Simulation summary

Q: What does r2SCAN meta-GGA give for S_{O} in quartz-type GeO2 (q = 0) (remark: such values missed their lab check)?
A: The initial-state Ge 2p core-level binding energy shift relative to the pristine crystal for an atom 3.1 Å from the defect center is 0.04 eV, the initial-state O 1s core-level binding-energy shift relative to the perfect crystal, averaged over 2 atoms 3.2 Å from the defect center is 0.00 eV, the initial-state O 1s core-level binding energy shift relative to the pristine crystal, averaged over 2 atoms at 3.4 Å from the defect center (lower value of 2 inequivalent site types at that distance) is 0.03 eV, the initial-state O 1s core-level binding energy shift relative to the pristine crystal for an atom 3.4 Å from the defect center (higher value of 2 inequivalent site types at that distance) is 0.12 eV, the initial-state Ge 2p core-level binding energy shift relative to the pristine crystal for an atom 3.4 Å from the defect center is 0.04 eV and the initial-state O 1s core-level binding energy shift relative to the pristine crystal for an atom 3.5 Å from the defect center is 0.07 eV.

Task: estimate the r2SCAN meta-GGA result for the F_{i}-H_{i} complex in Ge (experimental lattice constants, q = 0) (remark: such values missed their lab check; one k-point can split like atoms by about 0.3 eV).
Answer: initial-state Ge 2p core-level binding energy shift relative to the pristine crystal for an atom 0.0 Å from the defect center 0.19 eV, initial-state Ge 2p core-level binding-energy shift relative to the perfect crystal, averaged over 3 atoms 2.4 Å from the defect center -0.09 eV, initial-state Ge 2p core-level binding energy shift relative to the pristine crystal for an atom 3.4 Å from the defect center 0.03 eV, initial-state Ge 2p core-level binding-energy shift relative to the perfect crystal, averaged over 3 atoms 3.6 Å from the defect center -0.08 eV, initial-state Ge 2p core-level binding-energy shift relative to the perfect crystal, averaged over 3 atoms 4.2 Å from the defect center -0.10 eV and initial-state Ge 2p core-level binding-energy shift relative to the perfect crystal, averaged over 3 atoms 4.6 Å from the defect center 0.05 eV